Simulation summary

crystal & symmetry & functional & remark & result \\
\hline
CoNiB2 & Amm2 & DFT-PBEsol & - & density of states within about 0.4 eV of the Fermi level 0.481 states/eV per atom; energy of mixing from CoB and NiB in the Cmcm structure 4.852 meV/atom \\
Ge$_2$Ir & No. 225 & r²SCAN+SOC & doubtful: it includes the strain energy of another functional's geometry & formation energy -0.21 eV/atom \\